First-principles data

compound; space group; case; functional; remark; surface energy γ [J/m^2]
LaRhSn2 (1 0 0); Cmcm, no. 63; 11.3 Å slab; r2SCAN+D3(BJ)-ATM; -; 1.29
TaZn3; P63/mmc; (0001) surface, 20.0 Å film; r²SCAN; -; 1.94
Nb3V5 (0 1 0); Cmmm, no. 65; 11.1 Å slab; PET-OMat-S (machine-learned potential); -; 2.13
Zr2CrZn (1 1 0); P4/mmm, no. 123; 11.5 Å slab; PET-OMat-S (machine-learned potential); -; 1.56
SrSnO3 (strontium tin oxide); Cmcm, no. 63; (1 1 0) slab, 12.2 Å slab; rigid-ion Morse (force field); -; 1.52
K3WS4 (0 0 1); I-43m, no. 217; 7.6 Å slab; WC; doubtful: it includes the strain energy of another functional's geometry; 0.25
Ra2ZrO4 (1 0 0); I4/mmm, no. 139; 10.5 Å slab; HSE; -; 0.89
La3Pt2NiIn3 (10-10); P-62m, no. 189; 6.6 Å slab; HISS; doubtful: it includes the strain energy of another functional's geometry; 1.18